Calculated properties

At the ωB97X-D3(BJ) level, gaseous MoF4⁺ (doublet, cation of: molybdenum tetrafluoride) shows a centre-to-ligand Mo–F distance of 1.769 Å, a smallest ∠(F–Mo–F) of 104 degrees and a max. bond angle F-Mo-F of 120 degrees.

At the ωB97X-D3(BJ) level, the saddle point for the gas-phase MoOF4 + SiH2Cl2 → MoOClF3 + SiH2ClF ligand-exchange reaction (via the spin-singlet route) shows a breaking molybdenum–fluorine bond distance of 2.21 Å, a Mayer bond index of the breaking Mo···F bond of 0.27, a breaking silicon–chlorine bond distance of 2.40 Å, a Mayer bond index of the breaking Si···Cl bond of 0.53, a Mo-Cl distance (forming bond) of 2.42 Å and a Mo–Cl Mayer bond order (forming bond) of 0.75.

At the PBE0-D3(BJ) level, gaseous MoF6 shows a d(Mo-F), centre to ligand of 1.817 Å, an IAO atomic charge at the Mo centre of 2.35 e and a QTAIM charge on the central Mo of 3.31 e.

According to ωB97X-V, an intermediate of the gas-phase ligand exchange MoOF4 + Al(CH3)3 → MoO(CH3)F3 + Al(CH3)2F (singlet, with both the old and the new bonds) has an interatomic distance R(Mo-F) for the bond cleaved during the reaction of 2.04 Å, a Mayer bond index of the Mo-F bond that the reaction cleaves of 0.41, an interatomic distance R(Al-C) for the bond cleaved during the reaction of 2.11 Å, a Mayer bond index of the Al-C bond that the reaction cleaves of 0.55, a r_Mo–C (bond formed during the reaction) of 2.47 Å and a Mayer bond order of the new Mo–C bond made by the reaction of 0.60.

According to ωB97X-D3(BJ), a reaction intermediate of MoF6 + BCl3 → MoClF5 + BCl2F (ligand exchange, gas phase) (singlet, both breaking and forming bonds present) has an interatomic distance R(Mo-F) for the bond cleaved during the reaction of 2.23 Å, a Mayer bond index of the Mo-F bond that the reaction cleaves of 0.32, an interatomic distance R(B-Cl) for the bond cleaved during the reaction of 2.01 Å, a Mayer bond index of the B-Cl bond that the reaction cleaves of 0.68, a r_Mo–Cl (bond formed during the reaction) of 2.50 Å and a Mayer bond order of the new Mo–Cl bond made by the reaction of 0.78.

According to ωB97X-D3(BJ), the gas-phase reaction MoOF4 + Si(OH)(OSiH3)3 → MoO(OH)F3 + SiF(OSiH3)3 (second reactant: a molecular model of a lone silanol; surface modeled: silica) has a R_Mo–F (reacting bond in reactant 1) of 1.84 Å, a Mayer bond order of the reacting Mo-F bond in the first reactant of 0.90, a Hirshfeld charge of Mo in the first reactant of 1.13 e, a length of the reacting Si–O bond in the second reactant of 1.63 Å, a Mayer bond index for the Si-O bond that reacts in the second reactant of 1.34 and a Hirshfeld partial charge on Si at the reaction site of the second reactant of 0.61 e.

At the ωB97X-D3(BJ) level, the gas-phase protolysis MoOF4 + HN(CH3)2 → MoO(N(CH3)2)F3 + HF shows a R_Mo–F (reacting bond in reactant 1) of 1.84 Å, a Mayer bond order of the reacting Mo-F bond in the first reactant of 0.90, a Hirshfeld charge of Mo in the first reactant of 1.13 e, a length of the reacting H–N bond in the second reactant of 1.01 Å and a Mayer bond index for the H-N bond that reacts in the second reactant of 0.98.

At the ωB97X-D3(BJ) level, the reactant complex (MoOF4 + SiH3OSiOSiH3 → MoO(SiF(OSiH3)2)F3, gas phase) (singlet; second reactant: a molecular model of a twofold Si, which is a silylene; surface modeled: silica) shows an interatomic distance R(Mo-F) for the bond cleaved during the reaction of 1.89 Å, a Mayer bond index of the Mo-F bond that the reaction cleaves of 0.76, a r_Mo–Si (bond formed during the reaction) of 3.36 Å, a Mayer bond order of the new Mo–Si bond made by the reaction of 0.03, a r_Si–F (bond formed during the reaction) of 2.48 Å and a Mayer bond order of the new Si–F bond made by the reaction of 0.10.

According to ωB97X-D3(BJ), the gas-phase metathesis of MoF6 with SiH3N(CH3)2 to form Mo(N(CH3)2)F5 and SiH3F has a R_Mo–F (reacting bond in reactant 1) of 1.82 Å, a Mayer bond order of the reacting Mo-F bond in the first reactant of 0.97, a Hirshfeld charge of Mo in the first reactant of 1.15 e, a length of the reacting Si–N bond in the second reactant of 1.72 Å, a Mayer bond index for the Si-N bond that reacts in the second reactant of 1.11 and a q(Si) (Hirshfeld, second reactant) of 0.34 e.

At the ωB97X-D3(BJ) level, the gas-phase silylation MoF5 + SiH4 → Mo(SiH3)F4 + HF shows a R_Mo–F (reacting bond in reactant 1) of 1.81 Å, a Mayer bond order of the reacting Mo-F bond in the first reactant of 0.96, a Hirshfeld charge of Mo in the first reactant of 1.08 e, a length of the reacting H–Si bond in the second reactant of 1.48 Å and a Mayer bond index for the H-Si bond that reacts in the second reactant of 0.96.

At the ωB97X-D3(BJ) level, the reactant complex of the gas-phase ligand exchange MoF6 + AlH3 → MoHF5 + AlH2F (singlet) shows an interatomic distance R(Mo-F) for the bond cleaved during the reaction of 1.88 Å, a Mayer bond index of the Mo-F bond that the reaction cleaves of 0.68, an interatomic distance R(Al-H) for the bond cleaved during the reaction of 1.59 Å, a Mayer bond index of the Al-H bond that the reaction cleaves of 0.95, a r_Mo–H (bond formed during the reaction) of 3.72 Å and a Mayer bond order of the new Mo–H bond made by the reaction of 0.00.

At the ωB97X-D3(BJ) level, the TS for the gas-phase reaction of MoOF4 with SiH(NH2)3 to give MoH(O)F3 and SiF(NH2)3 (singlet path; second reactant: a molecular model of a hydride on nitride; surface modeled: silicon nitride) (remark: another of the model's groups binds in the highest saddle, which may lie too low) shows a breaking molybdenum–fluorine bond distance of 2.09 Å, a Mayer bond index of the breaking Mo···F bond of 0.41, a breaking silicon–hydrogen bond distance of 1.56 Å, a Mayer bond index of the breaking Si···H bond of 0.60, a Mo-H distance (forming bond) of 1.94 Å and a Mo–H Mayer bond order (forming bond) of 0.39.

At the ωB97X-D3(BJ) level, the pre-abstraction complex for MoOF4 + H → MoOF3 + HF (gas phase) (doublet state) shows an interatomic distance R(Mo-F) for the bond cleaved during the reaction of 1.83 Å, a Mayer bond index of the Mo-F bond that the reaction cleaves of 0.90, a r_H–F (bond formed during the reaction) of 3.50 Å and a Mayer bond order of the new H–F bond made by the reaction of 0.00.

According to PBE0-D3(BJ), gaseous MoOF4 has a center-to-ligand Mo-F distance of 1.833 Å, a center-to-ligand Mo-O distance of 1.636 Å, an IAO atomic charge at the Mo centre of 2.17 e and a Bader charge of the central Mo atom of 3.05 e.

According to ωB97X-D3(BJ), gaseous MoFCl2⁺ (triplet, cation of: dichlorofluoromolybdenum) has a Mo-F internuclear distance of 1.770 Å, a centre-to-ligand Mo–Cl distance of 2.158 Å, a Cl–Mo–Cl interatomic angle of 108 degrees, a smallest Cl–Mo–F bond angle of 126 degrees and a largest Cl–Mo–F bond angle of 127 degrees.

According to ωB97X-D3(BJ), the vapor-phase conversion of MoO2F2 and SiH2Cl2 into MoO2ClF and SiH2ClF by exchange of ligands has a R_Mo–F (reacting bond in reactant 1) of 1.84 Å, a Mayer bond order of the reacting Mo-F bond in the first reactant of 0.82, a Hirshfeld charge of Mo in the first reactant of 1.10 e, a length of the reacting Si–Cl bond in the second reactant of 2.04 Å, a Mayer bond index for the Si-Cl bond that reacts in the second reactant of 1.18 and a q(Si) (Hirshfeld, second reactant) of 0.35 e.

According to ωB97X-D3(BJ), the product complex for the gas-phase ligand-exchange reaction MoO2F2 + AlH(CH3)2 → MoH(O)2F + Al(CH3)2F (multiplicity: singlet) has an interatomic distance R(Mo-F) for the bond cleaved during the reaction of 2.22 Å, a Mayer bond index of the Mo-F bond that the reaction cleaves of 0.29, an interatomic distance R(Al-H) for the bond cleaved during the reaction of 3.51 Å, a Mayer bond index of the Al-H bond that the reaction cleaves of 0.00, a r_Mo–H (bond formed during the reaction) of 1.69 Å and a Mayer bond order of the new Mo–H bond made by the reaction of 0.96.

At the ωB97X-D3(BJ) level, the reactant complex of the gas-phase reaction MoOF4 + cyclo[OSiH2OSiH2OSiH2] → MoO(OSiH2OSiH2OSiH2F)F3 (singlet; second reactant: a molecular model of a siloxane ring of three Si; surface modeled: silica) shows an interatomic distance R(Mo-F) for the bond cleaved during the reaction of 1.85 Å, a Mayer bond index of the Mo-F bond that the reaction cleaves of 0.86, an interatomic distance R(Si-O) for the bond cleaved during the reaction of 1.68 Å, a Mayer bond index of the Si-O bond that the reaction cleaves of 0.90, a r_Mo–O (bond formed during the reaction) of 2.42 Å and a Mayer bond order of the new Mo–O bond made by the reaction of 0.21.

At the ωB97X-D3(BJ) level, the pre-reactive complex for the protonolysis reaction MoF5 + HI → MoF4I + HF in the gas phase (doublet state) shows an interatomic distance R(Mo-F) for the bond cleaved during the reaction of 1.82 Å, a Mayer bond index of the Mo-F bond that the reaction cleaves of 0.93, an interatomic distance R(H-I) for the bond cleaved during the reaction of 1.61 Å, a Mayer bond index of the H-I bond that the reaction cleaves of 0.97, a r_Mo–I (bond formed during the reaction) of 2.97 Å and a Mayer bond order of the new Mo–I bond made by the reaction of 0.47.

At the ωB97X-D3(BJ) level, the gas-phase reaction MoF6 + C6H5OH → Mo(OC6H5)F5 + HF (second reactant: a molecular model of a phenolic hydroxyl; surface modeled: an oxidised carbon mask, or a resist) shows a R_Mo–F (reacting bond in reactant 1) of 1.82 Å, a Mayer bond order of the reacting Mo-F bond in the first reactant of 0.97, a Hirshfeld charge of Mo in the first reactant of 1.15 e, a length of the reacting H–O bond in the second reactant of 0.96 Å and a Mayer bond index for the H-O bond that reacts in the second reactant of 0.96.

At the ωB97X-V level, the transition state of the gas-phase reaction MoOF4 + Si(OH)2(OSiH3)2 → MoO(OSi(OH)(OSiH3)2)F3 + HF (singlet path; second reactant: a molecular model of a geminal silanol; surface modeled: silica) shows a breaking molybdenum–fluorine bond distance of 2.17 Å, a Mayer bond index of the breaking Mo···F bond of 0.45, a breaking hydrogen–oxygen bond distance of 1.17 Å, a Mayer bond index of the breaking H···O bond of 0.48, a Mo-O distance (forming bond) of 2.04 Å and a Mo–O Mayer bond order (forming bond) of 0.64.